DFT results

[ωB97M-V/SMD//B3LYP-D4] intermediate in the aqueous cleavage of the Ge-Si bond of GeH2(SiH3)-SiH3 (a cluster model of SiGe) by OH⁻ with N(CH3)4⁺, 3 further explicit waters, etchant at 1 mol/L, its parts already together, direct path with no adduct; at this point: with the bond broken and a new group on the center: IAO partial charge of the central Ge = 0.63 e, q_IAO(leaving Si) = -0.28 e, bond order (Wiberg) of the new Ge–O linkage = 0.73
[ωB97M-V/SMD//B3LYP-D4] TS3 for Ge–O cleavage by HF in the GeO2 cluster model GeCl2(OH)-OGeH3 in aqueous solution, 3 further explicit waters, etchant at 1 mol/L, associative path; at this point: Ge-O breaks (remark: the vibrations don't confirm a saddle): IAO partial charge of the central Ge = 1.49 e, q_IAO(leaving O) = -0.85 e
[ωB97M-V/SMD//B3LYP-D4] fifth transition state in the aqueous oxidation of the Ge-Si bond of GeH(OH)2-SiH3 (a cluster model of SiGe) by H2O2, 3 further explicit waters, etchant at 1 mol/L, multistep oxidation; at this point: Ge-O forms, O-O breaks and 3 H transfers: IAO partial charge of the central Ge = 0.57 e, q_IAO(leaving Si) = 1.02 e, WBI of the forming Ge–O bond = 0.23
[ωB97M-V/SMD//B3LYP-D4] the second intermediate in the aqueous cleavage of the Ge-Si bond of GeH(GeH3)2-SiH3 (a cluster model of SiGe) by F⁻, 3 further explicit waters, etchant at 1 mol/L, direct path with no adduct; at this point: with the bond broken and a new group on the center: IAO partial charge of the central Ge = 0.57 e, q_IAO(leaving Si) = -0.28 e
[ωB97M-V/SMD//B3LYP-D4] second intermediate in the aqueous cleavage of the Ge-H bond of GeH(SiH3)(OH)-H (a cluster model of SiGe) by OH⁻, 3 further explicit waters, etchant at 1 mol/L, associative path; at this point: with the bond broken and a new group on the center: IAO partial charge of the central Ge = 1.01 e, q_IAO(leaving H) = -0.54 e
[ωB97M-V/SMD//B3LYP-D4] the intermediate in the aqueous cleavage of the Ge-Si bond of Ge(GeH3)(SiH3)(OH)-SiH3 (a cluster model of SiGe) by HF2⁻, 3 further explicit waters, etchant at 1 mol/L, direct path with no adduct; at this point: with the bond broken and a new group on the center: IAO partial charge of the central Ge = 0.92 e, q_IAO(leaving Si) = -0.26 e, bond order (Wiberg) of the new Ge–F linkage = 0.56
[ωB97M-V/SMD//B3LYP-D4] second intermediate in the aqueous cleavage of the Ge-H bond of Ge(GeH3)2F-H (a cluster model of germanium) by OH⁻, 3 further explicit waters, etchant at 1 mol/L, associative path; at this point: with the bond broken and a new group on the center: IAO partial charge of the central Ge = 0.94 e, q_IAO(leaving H) = -0.54 e, bond order (Wiberg) of the new Ge–O linkage = 0.81
[ωB97M-V/SMD//B3LYP-D4] IM2 (aqueous Ge–Si cleavage by HF2⁻, Ge(SiH3)(OH)2-SiH3 cluster model of SiGe), no further explicit waters, etchant at 1 mol/L, associative path; at this point: with the bond broken and a new group on the center: IAO partial charge of the central Ge = 1.38 e, q_IAO(leaving Si) = -0.25 e, bond order (Wiberg) of the new Ge–F linkage = 0.58
[ωB97M-V/SMD//B3LYP-D4] second transition state in the aqueous cleavage of the Ge-Ge bond of GeH(OH)2-GeH3 (a cluster model of germanium) by water, 3 further explicit waters, in pure water, direct path with no adduct; at this point: 2 H transfers: IAO partial charge of the central Ge = 1.49 e, q_IAO(leaving Ge) = -0.12 e